DFT results

crystal  space group  system  theory  largest moment of an atom by r2SCAN+U+V [μB]
LiNi2F5  I41/amd, no. 141  element: Ni  r2SCAN+U+V (U and V by linear response)  1.76
KPdCrF6  F-43m, no. 216  element: Pd  r2SCAN+U+V (U and V by linear response)  2.48
chromium(II) chloride  Pnnm, no. 58  element: Cr  r2SCAN+U+V (U and V by linear response)  3.51
Cs2NiPdF6  P4/mmm, no. 123  element: Pd  r2SCAN+U+V (U and V by linear response)  1.77
iron(III) tantalate  I41md, no. 109  element: Fe  r2SCAN+U+V (U and V by linear response)  4.04
Fe2CrO3F3  R-3  element: Fe  r2SCAN+U+V (U and V by linear response)  4.05
FeB2O3F2  P2/c, no. 13  element: Fe  r2SCAN+U+V (U and V by linear response)  3.48
Cs2CoPdF6  P4/mmm, no. 123  element: Pd  r2SCAN+U+V (U and V by linear response)  2.67